Se$_{2}$Zr, 2D sheet | GFN1-xTB (tight binding) (remark: without LO-TO splitting) | highest zone-center phonon frequency: 208 cm-1
Al$_{3}$Ni$_{2}$ [R$\bar{3}$m, #166], +2% uniaxial strain along [0001] | EAM (force field) | volume: 13.7 Å³/atom